Calculations on CuAu-ordered GaAlAs2 (P-4m2) with PET-OMAD-S (machine-learned potential) yield an arithmetic mean of the Voigt and Reuss shear moduli of 36.58 GPa, a VRH Young's modulus of 92.46 GPa, a polycrystalline Poisson's ratio ν (Hill average) of 0.264, a hardness (Vickers, empirical estimate) of 5.524 GPa, a v_L (polycrystal) of 5.042 km s⁻¹ and an aggregate shear-wave velocity V_S of 2.857 km s⁻¹.

With DFT-PBE, we obtain for chromium phosphide (I4/mmm) an average DOS within approximately ±0.4 eV of the Fermi level of 0.596 states/eV per atom and a largest on-site spin moment of 2.126 Bohr magnetons.